Calculations on BaCaO₆SrW (F4̄3m) (on the lattice of BaSrCaSeO6) with HSE06 yield a computed smallest direct gap of 4.503 eV.